{"formula": "hydroxylated monoclinic HfO2(-111), with 2.3 terminal OH and 2.3 bridging OH per nm²", "case": "surface Hf atom (bonded to 6 O, and to O of the adsorbate; 1.6 Å below the adsorbate-free surface's top heavy atom; one of 2 alike) beside intact adsorbed Si(OEt)4, coverage 0.76 per nm²", "xc": "HSE06 ΔSCF on r2SCAN+rVV10 geometries", "remark": "its lab check passed, but had no case like this; less sure for a transition metal in a compound", "Hf 4f7/2 CLS relative to the substrate component [eV]": 0.01}